Compound	Space group	Case	Method	Result
Nb6CuAsP	P-6, no. 174	-	r²SCAN	density of electronic states g(E) within roughly 0.4 eV on either side of the Fermi level 0.739 states/eV per atom; maximum zone-centre vibrational frequency of the computational cell 376.1 cm^-1
Ca2Cr3O8	C2/m	-	r²SCAN	density of electronic states g(E) within roughly 0.4 eV on either side of the Fermi level 0.331 states/eV per atom; spin polarization near the Fermi level 100 %; largest atomic spin magnetic moment 1.951 Bohr magnetons
MoW3Te8	Pm	-	r²SCAN+D3(BJ)	density of electronic states g(E) within roughly 0.4 eV on either side of the Fermi level 0.238 states/eV per atom; mixing enthalpy with respect to P21/m MoTe2 and P21/m WTe2 -0.083 meV/atom
Sc2Pd2Sn	R-3m	neutral Sn vacancy, 35-atom cell	HSE12s	density of electronic states g(E) within roughly 0.4 eV on either side of the Fermi level 0.329 states/eV per atom
ScTiNi	Pnma, no. 62	-	r²SCAN+SOC	density of electronic states g(E) within roughly 0.4 eV on either side of the Fermi level 0.726 states/eV per atom
Ca2ZrPd9	P4/mmm	neutral Pd interstitial, 24-atom cell	HSE06	density of electronic states g(E) within roughly 0.4 eV on either side of the Fermi level 0.366 states/eV per atom
Sr3Pd7In2	R-3m, no. 166	sodium substitutional on strontium (Na_Sr) (20-fold site), 1 in 12	r²SCAN	density of electronic states g(E) within roughly 0.4 eV on either side of the Fermi level 0.404 states/eV per atom
beta-zirconium monosilicide	Cmcm, no. 63	-	vdW-DF2	density of electronic states g(E) within roughly 0.4 eV on either side of the Fermi level 0.351 states/eV per atom
Ba2Pt5Cu5	Pmmm	neutral Cu vacancy (next to 4 Cu and 4 Pt), 24-atom cell	PBEsol	density of electronic states g(E) within roughly 0.4 eV on either side of the Fermi level 0.449 states/eV per atom
Y3Pt2Au3	P31m, no. 157	zirconium substitutional on yttrium (Zr_Y), 1 in 9	rMS-RPBEl	density of electronic states g(E) within roughly 0.4 eV on either side of the Fermi level 0.553 states/eV per atom
L21 VCo2Ga	-	-	PBEsol	density of electronic states g(E) within roughly 0.4 eV on either side of the Fermi level 0.710 states/eV per atom; spin polarization near the Fermi level 44.22 %; largest atomic spin magnetic moment 0.913 Bohr magnetons
NiAuSn4	P4/mmm, no. 123	-	BEEF-vdW	density of electronic states g(E) within roughly 0.4 eV on either side of the Fermi level 0.460 states/eV per atom